Computed values

[HSE06 on r2SCAN+rVV10 geometries] free-standing rutile (P42/mnm) TiO2(110) slab with 4 cation layers, under -2% biaxial strain, clean surfaces (remark: not checked against measurements; these methods wrongly put other TiO2 phases below rutile): energy relative to the bulk rutile (P42/mnm) phase without strain = 155.8 meV per cation, energy of the equally strained crystal that it was cut from relative to the bulk rutile (P42/mnm) phase without strain = 43.1 meV per cation